DFT results

Calculations on TiOBr₂(311̄) surface in C2/m with r²SCAN+rVV10 yield a surface energy of 0.30 J/m2. With r²SCAN, we obtain for Nd₄O₄Se₃(013) surface in Amm2 a surface energy of 0.83 J/m2. Calculations on the (01-15) surface of Ag2TaSbO6 in R-3 with r²SCAN+rVV10 (remark: may be polar) yield a surface energy of 1.44 J/m2. Calculations on half-Heusler VRuSb(100) surface with r²SCAN+rVV10 yield a surface energy of 2.20 J/m2. Calculations on Sm₃Ni₂RuAl₃(213̄0) surface in P6̄2m (spin-unpolarized) with r²SCAN yield a surface energy of 1.38 J/m2. Calculations on Be₄P₆N₁₂S(100) surface in I4̄3m with r²SCAN yield a surface energy of 2.72 J/m2. With r²SCAN+rVV10, we obtain for CsTlF₂(102̄) surface in P2₁/c a surface energy of 0.21 J/m2. With r²SCAN+rVV10, we obtain for Ra₃ScPo₂S₃(101̄0) surface in P6₃/mcm a surface energy of 0.46 J/m2.